Computed values

W$_2$Nb$_2$S$_5$Se$_3$ (P3m1)
functional: LDA
remark: doubtful
DOS within ~0.4 eV of E$_F$: 0.368 states/eV per atom